DFT results

HSE06 on r2SCAN+rVV10 geometries run on praseodymium-doped tetragonal ZrO₂ (space group P42/nmc) with Pr on 6.25% of its cation sites and compensating vacancies on 1.56% of its O sites, cell and ions relaxed to zero stress, single Zr₃₀Pr₂O₆₃ SQS cell (remark: the same calculation in r2SCAN+rVV10 missed its lab check) finished: energy relative to the polar Pca21 phase = 4.1 meV per formula unit